Computed values

At the PBEsol on r²SCAN+rVV10 geometries level, a (001) slab of Hf$_{0.5}$Zr$_{0.5}$O$_2$ in the monoclinic P21/c phase between shorted Mo(110) capacitor plates (8 cation planes thick, ordered alloy, clamped to the polar phase's lattice, twofold axis a along the polar phase's long axis, bcc Mo strained to fit the film, abrupt single-domain model) (remark: not checked against measurements) shows an energy difference ΔE with respect to the equivalent polar-film capacitor of -22 meV per formula unit and a part of the energy relative to the polar capacitor that comes from the two interfaces and the field of 0.26 J/m².